First-principles data

| compound | space group | method | electronic density of states near the Fermi level (within about 0.2 eV) [states/eV per atom] | average vF [10⁵ m/s] | Voigt–Reuss–Hill shear modulus [GPa] | Hill Young's modulus EH [GPa] | c11 [GPa] | c12 [GPa] |
|---|---|---|---|---|---|---|---|---|
| ZrWC2 | #187 | PBE | 0.170 | 4.879 | 149.5 | 382.6 | 526.0 | 182.3 |